Simulation summary

Q: What does AM05 give for a Co_Ni center (next to 8 Fe, 3 Ni and 1 Pt) in Fe5PtNi4 in Pmmm (25% Co substitution)?
A: The DOS near EF (about ±0.4 eV) is 0.926 states/eV per atom, the spin polarisation near the Fermi level is -35.34 %, the net spin magnetisation per cell is 16.8 Bohr magnetons and the maximum spin magnetic moment on a single atom is 2.641 Bohr magnetons.

Task: estimate the PBE result for a monoclinic silver carbonate(001) slab (9.8 Å thick film) (remark: doubtful: it includes the strain energy of another functional's geometry).
Answer: surface energy per unit area 0.30 J/m2

Task: estimate the PBE result for a Ta2NbN3(10-10) slab in P-62m (18.0 Å thick film).
Answer: calculated electronic band gap 0.00 eV

Q: What does HSE03 give for a neutral H_i center in hexagonal lanthanum oxysulfide in P-3m1 (30-atom host supercell)?
A: The calculated max. energy gap near EF is 2.451 eV, the calculated E_gap (HOMO-LUMO) is 0.941 eV, the net spin magnetisation per cell is 1 Bohr magnetons and the maximum spin magnetic moment on a single atom is 0.287 Bohr magnetons.